First-principles data

According to DFT-PBEsol, PbSnHf4As6 [#121] (remark: without LO-TO splitting) has a highest optical phonon frequency at Γ of 239 cm-1.
At the DFT-r2SCAN level, lead(IV) sulfide [#58] shows an a of 5.419 Å, a b lattice parameter of 7.050 Å, a cell length c of 4.420 Å, a ρ of 5.336 g/cm³ and an average nearest-neighbor distance of 2.376 Å.
At the DFT-r2SCAN level, Zr3Sr2O8 [#12] (remark: doubtful: two programs disagree under PBEsol) shows a formation energy from the elements of -3.6 eV per atom.
At the DFT (LDA) level, Mo6AlGe [Pm-3] shows an aggregate compressional wave velocity VP of 6.805 km/s, a S-wave velocity of the polycrystalline material of 3.760 km/s and a Debye temperature from elastic constants of 510.8 K.
According to DFT-HSE06, Ga2MgSiAs4 [#121] has a theoretical band gap of 1.6 eV.
At the rev-vdW-DF2 level, PtSn2Mo2S10 [#164] (remark: doubtful: it includes the strain energy of another functional's geometry) shows a formation energy from the elements of -0.5 eV per atom.
At the PET-OMat-S (machine-learned potential) level, Cr6ZnSi [P4/mmm] shows a cell volume per atom of 12 A^3/atom.
At the DFT-r2SCAN level, CuAu-ordered AlGaN2 (at 12 GPa) shows an a of 3.087 Å, a cell length c of 4.343 Å, a ρ of 5.003 g/cm³, an average nearest-neighbor distance of 1.873 Å, a minimum first-shell distance around Al of 1.858 Å and a d_max from Al to its first coordination shell of 1.858 Å.
At the AM05 level, PdY2N2 [#139] shows an electronic density of states near the Fermi level (within about 0.2 eV) of 0.075 states/eV per atom.
According to PBEsol+D3(BJ), TlCu4Ca [#216] has a formation energy from the elements of -0.1 eV per atom.
At the SevenNet-0 (machine-learned potential) level, NbZnLaSrO6 [#1] (remark: without LO-TO splitting) shows a highest optical phonon frequency at Γ of 724 cm-1.
At the DFT-r2SCAN level, NiCo2Ge2 [#160] (at 8 GPa) (remark: without LO-TO splitting) shows a highest optical phonon frequency at Γ of 295 cm-1.